First-principles data

YZn2 [Imma] | r2SCAN | magnetization M: 0.0 Bohr magnetons per atom
Ba4Ti2O7(O2) [P4/mmm] | r²SCAN+U+rVV10 | weighted surface energy γ̄ (Wulff shape): 0.74 J m-2 | percentage of total facet area from the dominant form in the equilibrium morphology: 53 % | ECS flatness: 2.05 | elongation of the crystal's equilibrium form: 1 | particle sphericity from the Wulff construction: 0.81 | formation energy of a 5 nm nanoparticle: -3.011 eV per atom